First-principles data

We ran r2SCAN meta-GGA on Sr2MgSbO6 [R-3] and found that its average Bader volume of Sr is 16.2 Å^3, its average Bader volume of Mg is 4.4 Å^3, its average Bader volume of Sb is 8.4 Å^3 and its average Bader volume of O is 13.7 Å^3.